NiSe (P63/m), (0001) surface, 5.6 Å film | LDA | work function 5.10 eV
AgCu7 (P4/mmm), (110) surface, 5.5 Å film | PBEsol | work function 4.66 eV
B2 ScCo(110) surface, film thickness 6.5 Å | HSE06 (remark: doubtful) | work function 3.88 eV
VPt8, (110)-oriented film, around 12 angstroms thick, outermost platinum swapped out for gold | HSE06 | work function 5.02 eV
La5SnTe4 (I4/m), (110) surface, 14.4 Å film | LDA | work function 3.08 eV
Mo2PtC (P-3m1), (10-10) surface, 7.5 Å film | PBEsol | work function 4.35 eV
Ru2CoAl2(001) surface (I4/mmm, no. 139), film thickness 7.0 Å | LDA | work function 3.44 eV
Y2Pt2Bi(100) surface (P4/mbm, no. 127), film thickness 7.9 Å | BEEF-vdW | work function 3.69 eV
CoAl6Ge2 (P-62m), (10-10) surface, 23.0 Å film | r2SCAN+rVV10 | work function 4.04 eV
Sc3Zr(11-20) surface (P-6m2, no. 187), film thickness 8.1 Å | HISS | work function 3.26 eV
Ba6Sr2Pd(111) surface (Fm-3m, no. 225), film thickness 7.2 Å | optB88-vdW | work function 2.30 eV
SrCa3Zn2(110) surface (P4mm, no. 99), film thickness 5.3 Å | HSE06 | work function 2.71 eV
Ta2Mo3S10, neutral Mo antisite on the Ta site (site 2 of 2) in a sheet, 30-site supercell | HSE06 | work function 6.15 eV
molybdenum diphosphide(100) surface (Cmc21, no. 36), film thickness 6.2 Å | MS-PBEl | work function 4.33 eV
Y3C (R-3m), (11-20) surface, 3.5 Å film | HSE06 | work function 2.48 eV
VSCl (C2/m, no. 12), nanosheet, 2 ML | LDA | work function 5.38 eV
Mg3Au2Zn4(010) surface (C2/m, no. 12), film thickness 8.5 Å | PBEsol | work function 4.19 eV
MnPt3Cu(110) surface (Cmcm, no. 63), film thickness 7.6 Å | HSE12s (remark: not the ground state) | work function 4.78 eV
LaPtGe3 (I4mm), (100) surface, 6.7 Å film | TM | work function 3.97 eV
WPt2(001) surface (Cmcm, no. 63), film thickness 4.5 Å | HSE06 | work function 5.19 eV
AuCu3In(001) surface (Imma, no. 74), film thickness 19.1 Å | HSE06 | work function 4.25 eV
Pd8SbTe2(100) surface (C2/m, no. 12), film thickness 21.4 Å | r2SCAN | work function 4.57 eV
ScInAl, (11-20)-oriented film, around 14 angstroms thick, outermost aluminum swapped out for cadmium | HISS | work function 4.44 eV
thorium monoselenide, (110)-oriented film, around 10 angstroms thick, outermost thorium swapped out for hafnium | v2-sregTM | work function 3.39 eV
CaAgCuSi2, (100)-oriented film, around 8 angstroms thick, outermost silver swapped out for cadmium | HISS | work function 4.07 eV
bcc Fe (Im-3m), (110) surface, 11.8 Å film | HSE06 | work function 5.04 eV [experimental value: work function 5.05 eV (bcc, single crystal, (110) face)]
Co4NiCu(11-20) surface (P3m1, no. 156), film thickness 4.9 Å | r2SCAN | work function 4.50 eV
Sn3TeSe8, Se-site Bi (next to 3 Sn) in a sheet, on 1 of 24 sublattice sites | vdW-DF2 (remark: doubtful) | work function 6.20 eV
RhPt4, (110) film, about 9 Å thick ({210} on the underlying cubic axes), with Ni for the outermost Pt | PBEsol+SOC | work function 5.05 eV
Sc2N(001) surface (I41/amd, no. 141), film thickness 9.5 Å | LDA | work function 2.40 eV
RhZn2Al6(10-10) surface (P-62m, no. 189), film thickness 18.4 Å | HSE03 | work function 4.50 eV
W2Mo3S2Se8, W-site Ta (next to 6 Se) in a sheet, dopant: Ta, 25% | r2SCAN | work function 5.54 eV